Simulation summary

Pt₂SSe₇Ti₂ (P3m1), neutral sulfur antisite on the selenium site (S_Se) (site 4 of 7), 36 atoms/cell by mBEEF => electronic density of states near the Fermi level (within about 0.4 eV) 0.291 states/eV per atom
MnAl3 (Fmmm) by BLYP => electronic density of states near the Fermi level (within about 0.4 eV) 0.410 states/eV per atom, spin polarization ratio near the Fermi energy 1.82 %, maximum local spin moment 1.788 μB
LaNiRhSbSn (P4/nmm) by DFT (PBEsol) => electronic density of states near the Fermi level (within about 0.4 eV) 0.582 states/eV per atom
Au₂RhY (I4̄m2), neutral rhodium antisite on the gold site (Rh_Au) (site 2 of 2), 32 atoms/cell by DFT (PBEsol) => electronic density of states near the Fermi level (within about 0.4 eV) 0.590 states/eV per atom
HfN₈Ti₅Zr₂ (R3m) by SCAN+rVV10 => electronic density of states near the Fermi level (within about 0.4 eV) 0.388 states/eV per atom
HfSnTe₄ (P3m1) by HSE12s => electronic density of states near the Fermi level (within about 0.4 eV) 0.196 states/eV per atom
As₈P₃SbTa₆ (P1), short dopant–dopant distance by DFT (PBEsol) => electronic density of states near the Fermi level (within about 0.4 eV) 0.157 states/eV per atom
Mo₅V₄ (C2/m) by hybrid DFT (HSE06) => electronic density of states near the Fermi level (within about 0.4 eV) 0.570 states/eV per atom
W₂Zr (P6₃/mmc) by HISS => electronic density of states near the Fermi level (within about 0.4 eV) 0.346 states/eV per atom
N₇Nb₄Ta₃ (I4/mmm), bismuth on the niobium site (Bi_Nb) (site 1 of 2), 12.5% Bi doping by DFT (r2SCAN) => electronic density of states near the Fermi level (within about 0.4 eV) 0.397 states/eV per atom
VW5N6 (P-6m2), neutral N vacancy (site 1 of 3), 48-atom cell by r2SCAN+SOC => electronic density of states near the Fermi level (within about 0.4 eV) 0.442 states/eV per atom
HfNiP (Pnma), neutral phosphorus vacancy defect (Vac_P), 24 atoms/cell by r2SCAN+rVV10 => electronic density of states near the Fermi level (within about 0.4 eV) 0.476 states/eV per atom